First-principles data

Calculations on YTi₂Ru₃ (No. 123) with DFT-r2SCAN yield an electronic density of states at the Fermi level N(E_F) of 0.32 per eV per atom.
With DFT-r2SCAN, we obtain for HfZr₃ (No. 194) an electronic density of states at the Fermi level N(E_F) of 0.70 per eV per atom.
Calculations on Ce2Rh6H (Fm-3m) with DFT-r2SCAN yield an electronic density of states at the Fermi level N(E_F) of 0.78 per eV per atom.
With DFT-r2SCAN, we obtain for Pd₆Au₃In (No. 11) an electronic density of states at the Fermi level N(E_F) of 0.50 per eV per atom.
With DFT-r2SCAN, we obtain for Pd8Cu3Au8 (P-1) an electronic density of states at the Fermi level N(E_F) of 0.35 per eV per atom.
With r²SCAN+rVV10, we obtain for Sr5Ge2Bi2 (Cmce) an electronic density of states at the Fermi level N(E_F) of 0.15 per eV per atom.
With DFT-r2SCAN, we obtain for Zr₂TiNiIr₂Al₃ (No. 38) an electronic density of states at the Fermi level N(E_F) of 0.31 per eV per atom.
Calculations on Ni₃Mn₂V(PO₄)₆ (No. 146) with r²SCAN+U yield an electronic density of states at the Fermi level N(E_F) of 0.27 per eV per atom.
Calculations on Ba3Ag4As4 (Immm) with r²SCAN+rVV10 yield an electronic density of states at the Fermi level N(E_F) of 0.12 per eV per atom.
With r²SCAN+rVV10, we obtain for HfInBi₂ (No. 166) an electronic density of states at the Fermi level N(E_F) of 0.35 per eV per atom.
Calculations on Y8InAl2 (Immm) with DFT-r2SCAN yield an electronic density of states at the Fermi level N(E_F) of 0.73 per eV per atom.
Calculations on Ba₃Mg₇Ge₄ (No. 12) with DFT-r2SCAN yield an electronic density of states at the Fermi level N(E_F) of 0.32 per eV per atom.
With DFT-r2SCAN, we obtain for Sc₅Zr₄ (No. 139) an electronic density of states at the Fermi level N(E_F) of 1.27 per eV per atom.
Calculations on Ge₂Sb₂Te₅ (No. 8) with r²SCAN+rVV10 yield an electronic density of states at the Fermi level N(E_F) of 0.029 per eV per atom.
Calculations on Ag9InAl2 (P4/mmm) with DFT-r2SCAN yield an electronic density of states at the Fermi level N(E_F) of 0.30 per eV per atom.
With DFT-r2SCAN, we obtain for HfTiTaNb (No. 99) an electronic density of states at the Fermi level N(E_F) of 1.14 per eV per atom.
With DFT-r2SCAN, we obtain for Co3Ni (P63/mmc) an electronic density of states at the Fermi level N(E_F) of 0.50 per eV per atom.
With DFT-r2SCAN, we obtain for Remeika phase Sm₃Rh₄Sn₁₃ an electronic density of states at the Fermi level N(E_F) of 0.32 per eV per atom.
Calculations on K₃Ag₂PdCl₉ (No. 164) with r²SCAN+rVV10 yield an electronic density of states at the Fermi level N(E_F) of 0.16 per eV per atom.
Calculations on Pt₄Cu₄Au₅ (No. 87) with DFT-r2SCAN yield an electronic density of states at the Fermi level N(E_F) of 0.38 per eV per atom.
With DFT-r2SCAN, we obtain for V₂Se₃ (No. 2) an electronic density of states at the Fermi level N(E_F) of 0.25 per eV per atom.
With DFT-r2SCAN, we obtain for Ba₃Sc₂Cr₂As₂O₅ (No. 139) an electronic density of states at the Fermi level N(E_F) of 0.32 per eV per atom.
Calculations on CaMgPd (No. 62) with DFT-r2SCAN yield an electronic density of states at the Fermi level N(E_F) of 0.40 per eV per atom.
With DFT-r2SCAN, we obtain for GeV₄Se₄S₄ (No. 216) an electronic density of states at the Fermi level N(E_F) of 0.39 per eV per atom.